At the r2SCAN+rVV10 level, Cs4Br3Cl (Cmmm) shows an electron DOS mass mde of 0.39 m₀, an effective density of states for electrons at room temperature of 6.1e+18 cm⁻³, an energy separation to the next conduction band of 0.38 eV, a hole mass of 5.7 m₀, an effective hole mass for density of states calculations of 14 m₀ and a hole effective density of states (Nv) at room temperature of 1.4e+21 cm⁻³.
At the DFT-r2SCAN level, B-Ta2O5 shows an electron DOS mass mde of 5.9 m₀, an effective density of states for electrons at room temperature of 3.6e+20 cm⁻³, an energy separation to the next conduction band of 0.23 eV, a hole mass of 4.0 m₀, an effective hole mass for density of states calculations of 4.7 m₀ and a hole effective density of states (Nv) at room temperature of 2.6e+20 cm⁻³.
At the DFT-r2SCAN level, LaY3S6 (P21/m) shows an electron DOS mass mde of 0.83 m₀, an effective density of states for electrons at room temperature of 1.9e+19 cm⁻³, an energy separation to the next conduction band of 0.58 eV, a hole mass of 0.71 m₀, an effective hole mass for density of states calculations of 0.87 m₀ and a hole effective density of states (Nv) at room temperature of 2e+19 cm⁻³.
According to r2SCAN+rVV10, C16H14Cl2O3 (P2_1, No. 4) has an electron DOS mass mde of 8.0 m₀, an effective density of states for electrons at room temperature of 5.7e+20 cm⁻³, an energy separation to the next conduction band of 0.00 eV, a hole mass of 4.1 m₀, an effective hole mass for density of states calculations of 4.7 m₀ and a hole effective density of states (Nv) at room temperature of 2.6e+20 cm⁻³.